Compound	Symmetry	Case	Theory	Lattice thermal conductivity within one 100 nm grain (a) [W/(m K)]	Lattice thermal conductivity within one 100 nm grain (b) [W/(m K)]	Lattice thermal conductivity within one 100 nm grain (c) [W/(m K)]
AgTaO3	R3c, #161	temp. 300 K	r2SCAN meta-GGA	3.9	3.9	4.0